[PET-OMAD-S (machine-learned potential)] In3GaAs2Bi2 (space group Pmm2) (remark: metallic, and in good metals electrons carry most of the heat; the lattice part leaves out scattering by electrons, so may be too high): lowest ω_opt(Γ) (< 0 if imaginary) = 30.63 cm^-1, isotropic average of the lattice thermal conductivity tensor at 300 K = 2.893 W m⁻¹ K⁻¹, κl,avg (300 K, no isotope scattering) = 2.895 W m⁻¹ K⁻¹
[HISS] L12 MnNi3 (space group Pm-3m) (remark: doubtful: the run may have ended in a false, metastable or unconverged electronic or spin state): lowest ω_opt(Γ) (< 0 if imaginary) = 210.5 cm^-1
[r2SCAN+D3(BJ)] ZnN6 (space group P21/c): lowest ω_opt(Γ) (< 0 if imaginary) = 32.92 cm^-1
[DFT (r2SCAN)] TaIrCu (space group Cmcm): lowest ω_opt(Γ) (< 0 if imaginary) = 60.62 cm^-1
[PET-OMat-S (machine-learned potential)] Cu3Au-type Pt3Ti, +2% uniaxial strain along [111], other dimensions held: lowest ω_opt(Γ) (< 0 if imaginary) = 89.84 cm^-1
[PET-OMat-S (machine-learned potential)] ordered LaP0.25As0.25Sb0.5 (space group P2/m, monoclinic), +0.5% uniaxial strain along [001]: lowest ω_opt(Γ) (< 0 if imaginary) = 65.89 cm^-1
[BEEF-vdW] AlHfIrSr (space group F-43m, cubic): lowest ω_opt(Γ) (< 0 if imaginary) = 103.3 cm^-1, strong optical absorption onset E_onset at 10 μm⁻¹ = 1.277 eV, R at 589 nm = 63.09 %, refractive index at 589 nm = 4.646, optical extinction coefficient at a wavelength of 589 nm = 4.297, refractive index at 193 nm = 1.274
[DFT-PBEsol] L12 Fe3Ga (space group Pm-3m), +1% biaxial strain in the (001) plane: lowest ω_opt(Γ) (< 0 if imaginary) = 188.2 cm^-1
[SevenNet-l3i5 (machine-learned potential)] AgMg6Sn (space group P4/mmm, tetragonal): lowest ω_opt(Γ) (< 0 if imaginary) = 52.31 cm^-1
[DFT-PBEsol] ordered SrCdSi0.5Ge0.5 (space group P4mm, tetragonal): lowest ω_opt(Γ) (< 0 if imaginary) = 84.60 cm^-1
[hybrid DFT (HSE06)] Pt4Ru (space group I4/m, tetragonal): lowest ω_opt(Γ) (< 0 if imaginary) = 116.8 cm^-1
[DFT-PBEsol] Cu2GeMgS2Te2 (space group Fmm2, orthorhombic), on the lattice of Cu2CdGeS2Te2: lowest ω_opt(Γ) (< 0 if imaginary) = 52.22 cm^-1
[DFT (LDA)] NbV2 (space group Fd-3m, cubic): lowest ω_opt(Γ) (< 0 if imaginary) = 183.6 cm^-1
[PET-OMat-S (machine-learned potential)] ordered RhCd0.5Hg1.5 (space group Cmmm, orthorhombic): lowest ω_opt(Γ) (< 0 if imaginary) = 54.75 cm^-1
[DFT-PBEsol] HfTa3W2 (space group P4/mmm, tetragonal): lowest ω_opt(Γ) (< 0 if imaginary) = 58.61 cm^-1
[PET-MAD-S 1.6 (machine-learned potential)] ordered Cd0.6Mg0.4S0.8Te0.2 (space group R3m, rhombohedral): lowest ω_opt(Γ) (< 0 if imaginary) = 30.25 cm^-1, isotropic average of the lattice thermal conductivity tensor at 300 K = 6.746 W m⁻¹ K⁻¹, 300 K lattice thermal conductivity (LTC) transverse to the c axis = 7.882 W m⁻¹ K⁻¹, c-axis lattice thermal conductivity at 300 K = 4.474 W m⁻¹ K⁻¹, κl,avg (300 K, no isotope scattering) = 6.968 W m⁻¹ K⁻¹
[PET-MAD-S 1.6+D3(BJ) (machine-learned potential)] AgBaSSe2Y (space group Cmcm, orthorhombic): lowest ω_opt(Γ) (< 0 if imaginary) = 55.13 cm^-1, isotropic average of the lattice thermal conductivity tensor at 300 K = 2.443 W m⁻¹ K⁻¹, κl,avg (300 K, no isotope scattering) = 2.462 W m⁻¹ K⁻¹
[hybrid DFT (HSE06)] Bi2Te3 (space group P21/m): lowest ω_opt(Γ) (< 0 if imaginary) = 33.97 cm^-1
[MACE-MPA-0 (machine-learned potential)] N3TaZr2 (space group Immm, orthorhombic): lowest ω_opt(Γ) (< 0 if imaginary) = -39.37 cm^-1
[hybrid DFT (HSE06)] ordered Mg0.2Cd0.8Te (space group I-4m2, tetragonal), -3% biaxial strain in the (001) plane: lowest ω_opt(Γ) (< 0 if imaginary) = 29.01 cm^-1
[r2SCAN+D3(BJ)] InSe (space group C2/m), -4.5% uniaxial strain along [001] (remark: doubtful: it relaxed to a cell whose proportions differ from the given one's by over 8%): lowest ω_opt(Γ) (< 0 if imaginary) = 57.99 cm^-1
[PET-OMat-S (machine-learned potential)] Al5N2P2Sb (space group R3m, rhombohedral), +1.5% uniaxial strain along [11-20]: lowest ω_opt(Γ) (< 0 if imaginary) = 54.32 cm^-1
[HSE03] BLu2 (space group Fm-3m, cubic): lowest ω_opt(Γ) (< 0 if imaginary) = 133.2 cm^-1
[DFT-PBEsol] Br3CaPZn2 (space group Pm, monoclinic): lowest ω_opt(Γ) (< 0 if imaginary) = 39.74 cm^-1
[hybrid DFT (HSE06)] ordered AlP0.25As0.5Sb0.25 (space group I-42m, tetragonal): lowest ω_opt(Γ) (< 0 if imaginary) = 96.05 cm^-1
[hybrid DFT (HSE06)] AgCd2InS4 (space group I-42m, tetragonal), at 1.5 GPa: lowest ω_opt(Γ) (< 0 if imaginary) = 44.69 cm^-1
[DFT-PBEsol] Al2Ga4N4PSb (space group Cm, monoclinic), +3% biaxial strain in the (100) plane, other dimensions held: lowest ω_opt(Γ) (< 0 if imaginary) = 89.94 cm^-1
[DFT (r2SCAN)] KLaS2 (space group R-3m), +3% uniaxial strain along [1-100], other dimensions held: lowest ω_opt(Γ) (< 0 if imaginary) = 86.38 cm^-1, relative permittivity εr (electronic contribution, averaged over directions) = 4.300, isotropically averaged refractive index n(λ → ∞) = 2.074
[PET-MAD-S 1.6 (machine-learned potential)] Pb4CdSnTe6 (space group P-3m1): lowest ω_opt(Γ) (< 0 if imaginary) = 25.45 cm^-1
[DFT (r2SCAN)] BeSe2Zn (space group I-42d, tetragonal): lowest ω_opt(Γ) (< 0 if imaginary) = 90.42 cm^-1, relative permittivity εr (electronic contribution, averaged over directions) = 5.997, isotropically averaged refractive index n(λ → ∞) = 2.449, refractive index difference ne − no = -0.032
[hybrid DFT (HSE06)] NaAgMgSiTe4 (space group I-4): lowest ω_opt(Γ) (< 0 if imaginary) = 28.20 cm^-1
[SevenNet-0 (machine-learned potential)] SrCuAsF (space group P4/nmm), +1.12% shear strain between [100] and [001]: lowest ω_opt(Γ) (< 0 if imaginary) = 56.12 cm^-1